rhombohedral Ga₄N₂PAs (R3m); r²SCAN; lowest optical phonon at the zone centre (negative if imaginary) 58.66 cm⁻¹
orthorhombic MnBa₂O₃ (Immm); PBEsol; lowest optical phonon at the zone centre (negative if imaginary) 93.56 cm⁻¹
orthorhombic MoLaN₃ (Pmc2₁), uniaxially strained by -0.8% along [010]; PBEsol; lowest optical phonon at the zone centre (negative if imaginary) -167.1 cm⁻¹
trigonal ordered Hf₀.₅Ti₁.₅Ga (P3̄m1); PBEsol; lowest optical phonon at the zone centre (negative if imaginary) 110.5 cm⁻¹
orthorhombic AuCOBr (Pmmn); LDA (remark: doubtful: it relaxed to a cell whose proportions differ from the given one's by over 8%); lowest optical phonon at the zone centre (negative if imaginary) 30.12 cm⁻¹
monoclinic Ga₄In₂AuAgLa₂ (C2), -0.8% biaxial strain parallel to (001); PBEsol; lowest optical phonon at the zone centre (negative if imaginary) 45.38 cm⁻¹
D022 Pt₃Ta (I4/mmm), in the unit cell of VPt₃; r²SCAN; lowest optical phonon at the zone centre (negative if imaginary) 138.4 cm⁻¹
triclinic AlSnKF₆ (P1); PBEsol; lowest optical phonon at the zone centre (negative if imaginary) 57.19 cm⁻¹; mean electronic relative permittivity 2.522; long-wavelength refractive index (mean over directions) 1.588
trigonal MoTiP₂ (P3̄m1); SOGGA; lowest optical phonon at the zone centre (negative if imaginary) 232.2 cm⁻¹
orthorhombic Nb₂WCN₂ (Amm2); PBEsol; lowest optical phonon at the zone centre (negative if imaginary) 223.5 cm⁻¹
tetragonal ordered Cs₀.₅Rb₀.₅MgAs (P4mm); vdW-DF3-opt1; lowest optical phonon at the zone centre (negative if imaginary) 64.46 cm⁻¹
monoclinic SnLi₂I₄ (C2/m); PBEsol; lowest optical phonon at the zone centre (negative if imaginary) 14.63 cm⁻¹; mean electronic relative permittivity 5.257; long-wavelength refractive index (mean over directions) 2.293
tetragonal TiMgBaSe₄ (P4/nbm); r²SCAN; lowest optical phonon at the zone centre (negative if imaginary) 32.10 cm⁻¹; mean electronic relative permittivity 4.702; long-wavelength refractive index (mean over directions) 2.168; birefringence (extraordinary less ordinary index) -0.028
tetragonal BaSe₂S (P4̄2₁m), uniaxially strained by -3% along [100]; PBEsol+D3; lowest optical phonon at the zone centre (negative if imaginary) 63.91 cm⁻¹
rhombohedral ordered Cd₀.₆Mg₀.₄S₀.₂Te₀.₈ (R3m); PET-OMAD-S+D3(BJ) (machine-learned potential); lowest optical phonon at the zone centre (negative if imaginary) 18.94 cm⁻¹; mean lattice thermal conductivity at 300 K 2.339 W/(m K); lattice thermal conductivity across the c axis at 300 K 2.669 W/(m K); lattice thermal conductivity along the c axis at 300 K 1.678 W/(m K); mean lattice thermal conductivity at 300 K with a single isotope of each element 2.370 W/(m K)
rhombohedral AgBaCl₆ (R3̄m); HSE06; lowest optical phonon at the zone centre (negative if imaginary) -158.5 cm⁻¹
tetragonal CoTaGe (P4/nmm), uniaxially strained by +1.5% along [001]; PBEsol; lowest optical phonon at the zone centre (negative if imaginary) 92.62 cm⁻¹
rhombohedral F (elemental fluorine) (R3̄m), at 2 gigapascals; LDA; lowest optical phonon at the zone centre (negative if imaginary) 26.90 cm⁻¹
orthorhombic ordered In₀.₂₅Ga₀.₅Al₀.₂₅As (Pmm2), under biaxial strain of +2.4% in the (100) plane, other dimensions fixed; HSE06; lowest optical phonon at the zone centre (negative if imaginary) 59.53 cm⁻¹
tetragonal BeNaP (P4/nmm); PET-OMAD-S (machine-learned potential); lowest optical phonon at the zone centre (negative if imaginary) 155.3 cm⁻¹
trigonal MoTiGeC₃ (P3m1), -0.8% biaxial strain parallel to (0001); PBEsol; lowest optical phonon at the zone centre (negative if imaginary) 59.83 cm⁻¹
monoclinic In₂Cu₂MgS₅ (Cm), +3% biaxial strain parallel to (010); PET-OMAD-S+D3(BJ) (machine-learned potential); lowest optical phonon at the zone centre (negative if imaginary) 44.58 cm⁻¹
monoclinic ordered Sc₀.₅In₀.₂₅Al₀.₂₅N (Pm), uniaxially strained by +1% along [010]; PBEsol; lowest optical phonon at the zone centre (negative if imaginary) 115.1 cm⁻¹; mean electronic relative permittivity 6.493; long-wavelength refractive index (mean over directions) 2.548
orthorhombic Pt₂MoTa (Pmmm); PBEsol; lowest optical phonon at the zone centre (negative if imaginary) 101.1 cm⁻¹; electron-phonon coupling constant λ 0.561; electrons' mean free path at 300 K 5.407 nm
tetragonal In₃SbSe₂ (I4/mmm), uniaxially strained by +2.4% along [110]; MACE-MPA-0 (machine-learned potential); lowest optical phonon at the zone centre (negative if imaginary) -37.08 cm⁻¹
monoclinic GaSb₃Se₃Te₃ (Pm), in the unit cell of InSb₃Se₃Te₃; rVV10; lowest optical phonon at the zone centre (negative if imaginary) 33.62 cm⁻¹
trigonal Y₂CN₂O₂ (P3̄m1); PBEsol; lowest optical phonon at the zone centre (negative if imaginary) 120.2 cm⁻¹; mean electronic relative permittivity 4.126; long-wavelength refractive index (mean over directions) 2.031; birefringence (extraordinary less ordinary index) 0.315
tetragonal LaAgMo₂O₈ (silver lanthanum double molybdate) (I4̄), at 5 gigapascals; PBEsol; lowest optical phonon at the zone centre (negative if imaginary) 73.66 cm⁻¹; mean electronic relative permittivity 5.438; long-wavelength refractive index (mean over directions) 2.332; birefringence (extraordinary less ordinary index) -0.051
orthorhombic Al₃B₂As₅ (Imm2), -3% biaxial strain parallel to (100); PBEsol; lowest optical phonon at the zone centre (negative if imaginary) 66.49 cm⁻¹
stannite Ag2CdGeSe4 (I-42m); r²SCAN; lowest optical phonon at the zone centre (negative if imaginary) 26.19 cm⁻¹; lattice thermal conductivity across the c axis at 300 K 0.600 W/(m K); lattice thermal conductivity along the c axis at 300 K 0.458 W/(m K)
trigonal ordered YIn₁.₅Ga₁.₅N₄ (P3m1); PBEsol; lowest optical phonon at the zone centre (negative if imaginary) 29.12 cm⁻¹
rhombohedral ordered ScSe₀.₅Te₀.₅ (R3m); PET-OMat-S (machine-learned potential); lowest optical phonon at the zone centre (negative if imaginary) 115.1 cm⁻¹